We ran OFR2 on MnS6F2 (space group C2/m) and found that its net magnetic moment μ is 0.56 μB per atom.

When SnPt5Sb (space group P4/mmm) (P = 3 GPa) is calculated with DFT-PBEsol, the electronic density of states near the Fermi level (within about 0.2 eV) is 0.424 states/eV per atom.

We ran DFT-HSE06 on Gd2CN2O2 (space group P-3m1) and found that its electron effective mass m* is 0.74 m0.

We ran DFT-PBEsol on ScCdSbS (space group R3m) and found that its formation energy from the elements is -0.55 eV per atom.